Calculated properties

According to DFT (r2SCAN), TaGaO<sub>4</sub> [C2/m] has a first moment of the normalized gallium partial phonon density of states of 227 cm⁻¹, a first moment of the normalized tantalum partial phonon density of states of 195 cm⁻¹ and a first moment of the normalized oxygen partial phonon density of states of 469 cm⁻¹.
At the DFT (r2SCAN) level, InYb [Pm-3m] shows a first moment of the normalized ytterbium partial phonon density of states of 74 cm⁻¹ and a first moment of the normalized indium partial phonon density of states of 88 cm⁻¹.